Experiment gives LiLuF4 (I41/a) a bulk modulus of 85 GPa (scheelite, 298 K, Birch-Murnaghan fit, synchrotron powder XRD). With PBE0, we obtain for scheelite LiLuF₄ a bulk elastic modulus of 89 GPa.
As measured, Ba2YCu4O8 (Cmmm) has a bulk modulus of 112 GPa (powder, X-ray diffraction). With r²SCAN, Reuss's bound, as under hydrostatic pressure, we obtain for Ba2YCu4O8 (space group Cmmm) a bulk elastic modulus of 111 GPa.
In experiments on NiS (P63/mmc), the bulk modulus is 156 GPa (NiAs type, isothermal, powder XRD). Calculations on alpha-NiS with RPBE yield a bulk elastic modulus of 94 GPa.
Experiment gives MnFe2O4 (Fd-3m) a bulk modulus of 185 GPa (spinel). Calculations on spinel MnFe2O4 (space group Fd-3m) with B3LYP yield a bulk elastic modulus of 164 GPa.